Calculated properties

Crystal  Space group  Theory  Mixing enthalpy with respect to F$\bar{4}$3m GaP and F$\bar{4}$3m GaN [meV atom⁻¹]
Ga4P3N  P-43m  PET-MAD-S 1.6 (machine-learned potential)  165.5